First-principles data

r2SCAN meta-GGA predicts that Pt at an interstitial site in ordered Mg0.5Zn0.5O (space group Pmc21) (ordered alloy) (remark: the spin is unsure; a lower state may be missing; this charge state isn't settled) has a local magnetic moment on the Pt atom in charge state +1, within its PAW sphere of 0.62 μ_B.